DFT results

When Ag is calculated with LAK (remark: not checked against measurements), the Fermi surface area (both spin channels included) is 35.9 Å⁻², the vF (Fermi-surface average) is 15.3 ×10⁵ m/s and the DOS at EF is 0.256 states/(eV atom).
We ran LDA on wurtzite AlN with Zn on 16.7% of the cation sites and Zr on 16.7% of the cation sites ((0001) film at -2% biaxial strain, one quasi-random Al32Zn8Zr8N48 cell, single domain) (remark: not checked against measurements) and found that its piezoelectric stress coefficient e33 is 1.76 C/m2, its piezoelectric stress coefficient e31 is -0.82 C/m2, its piezoelectric stress coefficient e15 is -0.54 C/m2 and its piezoelectric stress constant e31,f of a clamped thin film is -1.60 C/m2.